Calculated properties

gaseous ZrBr2, name: zirconium dibromide
functional: ωB97M-V without VV10//ωB97X-D3(BJ)
remark: not checked against measurements
mean electronic polarisability at zero frequency: 15.8 Å³